Simulation summary

r2SCAN+rVV10 gives AgBiBr8Cr2 in I422 (remark: not the ground state) a heat of formation of -0.94 eV per atom.

EAM (force field) predicts that Ta4CuAu2 in Cmmm (on the lattice of Ta4CuNi2) (remark: without LO-TO splitting) has a highest Γ-point phonon frequency of 334 1/cm.